Computed values

## O interstitial near the amorphous Al<sub>2</sub>O<sub>3</sub>/bixbyite In<sub>2</sub>O<sub>3</sub>(001) interface, 2.7 Å into the amorphous Al2O3 from interface 2, bonded to 1 Al + 1 In + 1 O at charge +2, bonded to 3 Al at charge -2
HISS results
remark: one site in one model; shallow levels aren't counted; the defect moves or rebonds away from this site; its depth differs with its charge
energetically favoured defect charge with the Fermi level at the VB edge of bixbyite-type In<sub>2</sub>O<sub>3</sub>: 2 e
energetically favoured charge state with the Fermi level at the CB edge of bixbyite-phase In<sub>2</sub>O<sub>3</sub>: -2 e